GGA-PBEsol predicts that monoclinic ordered Ta0.5Nb0.5P (No. 7) has an enthalpy of formation of -1.07 eV per atom.